Computed values

We ran PBEsol on Li2Zn (Cmcm) and found that its lowest zone-centre optic mode frequency (negative when imaginary) is 34.07 cm^-1.

We ran MACE-MPA-0 (machine-learned potential) on tetragonal SnSi6C (P-42m, tetragonal) (-2.4% biaxial strain parallel to (001)) and found that its strain energy is 6.656 meV per atom and its mean biaxial stress (tension positive) is -2.360 GPa.

When rhombohedral CuSnTe2 (R-3m, rhombohedral) is calculated with PBEsol, the ⟨ρλ⟩ (orientational average) is 13.59 10⁻¹⁶ Ω m², the basal-plane resistivity scaling figure of merit (ρ0λ) is 13.78 10⁻¹⁶ Ω m², the product of resistivity and electron mean free path along the c direction is 13.24 10⁻¹⁶ Ω m², the νH is 0.322, the polycrystalline longitudinal elastic wave velocity vl is 3.694 km s⁻¹ and the polycrystalline transverse sound velocity is 1.895 km s⁻¹.

We ran PBEsol on ilmenite NiTiO3 (R-3) (remark: not the ground state) and found that its highest spin moment of any atom is 1.506 μB. Measurements on NiTiO3 (R-3) find an ordered moment of 2.3 μB (for Ni, neutron diffraction).

When Ta9Sn2Pb (C2/m) is calculated with r2SCAN, the density of states within about 0.4 eV of the Fermi energy is 0.665 states/eV per atom.

We ran PET-OMAD-S (machine-learned potential) on tetragonal ordered Zr3ZnAl0.5In1.5 (I4mm, tetragonal) and found that its bulk modulus is 101 GPa.

When orthorhombic CsNa2F3 (Immm, orthorhombic) is calculated with AM05, the volume per atom is 17.9 Å³ per atom.

We ran HSE06 on RbKZnO2 (I4mm) and found that its computed smallest direct gap is 3.397 eV.